DFT results

According to DFT (r2SCAN), Cs$_{6}$O (space group No. 227) (remark: the magnetic order is undecided) has a net magnetization of 0.10 μB per atom. At the r2SCAN0 level, Sr$_{2}$MgF$_{6}$ (space group No. 164) shows a net magnetization of 0.00 μB per atom. At the DFT (r2SCAN) level, Sc11ZrO16 (space group I4/mmm) shows a net magnetization of 0.00 μB per atom. According to hybrid DFT (HSE06), Cs$_{2}$Se$_{2}$S (space group No. 26) has a calculated minimum vertical gap between the valence and conduction bands of 1.90 eV and a calculated E$_{g}$ (with SOC) of 1.76 eV. At the r2SCAN+rVV10 level, the (0001) face of Pd$_{2}$Pt (space group No. 164) shows a work function φ of 5.28 eV. According to r2SCAN+rVV10, the (041) face of RbPrCdS$_{3}$ (space group No. 63) has a surface energy σ of 0.51 J m⁻². According to hybrid DFT (HSE06), Zn2NI (space group Pbca) has a calculated bandgap energy of 2.92 eV. At the r2SCAN+rVV10 level, SrSnSb2 (space group I-42d) shows a mean atomic volume of 36.4 Å3/atom.